We ran r2SCAN on Ti2Si2AsSe (#99) and found that its shear modulus is 85.2 GPa, its Young's modulus is 208 GPa, its Poisson ratio is 0.22, its density is 5.32 g/cm³, its hydrostatic bulk modulus is 124 GPa and its universal anisotropy index is 0.23.

When C20H36I2N4NiO2 (#2) is calculated with r²SCAN+rVV10, the shear modulus is 5.6 GPa, the Young's modulus is 14.5 GPa, the Poisson ratio is 0.29, the density is 1.86 g/cm³, the hydrostatic bulk modulus is 11.0 GPa and the universal anisotropy index is 2.0.